* orthorhombic hafnium oxide (HfO2) (Pca2_1, #29), nearest-neighbor Al_{Hf}–Ta_{Hf} pair, charge +1, spin 1/2, about C1 symmetry, nucleus: Hf with 7 O at 2.04 to 2.26 Å, 3.68 Å from the atom with the most spin: r2SCAN on HSE06 geometries (remark: the electron may be partly the host's own; the isotropic part lacks core polarization) A_iso(¹⁷⁷Hf) -7.26 MHz, ¹⁷⁷Hf anisotropic hyperfine parameter b (A∥ = a + 2b) 0.17 MHz